First-principles data

Q: What does r²SCAN+rVV10 give for a full inhibitor layer of isopropanol (bound by iPrOH → C3H7O* + ½ H2) on bare Cu(111) (1.48 nm² cell, 3.4 molecules per nm²)?
A: The work function (WF) is 3.33 eV.